Q: What does harmonic transition-state theory on optB88-vdW//rev-vdW-DF2 give for the elementary step CCHCHCHCCH₂CH₂CO* + * → CCHCHCHCCHCH₂CO* + H* on Rh(211) (remark: the same calculation in rev-vdW-DF2 missed its lab check on barriers)?
A: The lg(k_fwd/s⁻¹) at 200 °C is 7.9, the lg(k_fwd/s⁻¹) at 300 °C is 8.7, the lg(k_fwd/s⁻¹) at 400 °C is 9.3 and the log10(k_rev/s⁻¹) at 300 °C, per site at unit coverages is 5.0.